crystal, space group, functional, remark, total magnetic moment per atom [μ_B/atom]
Au3Cu, I4/mmm, DFT (r2SCAN), -, 0.00
Hf4Ti11WO32, P1, hybrid DFT (HSE06), the magnetic order is undecided, 0.04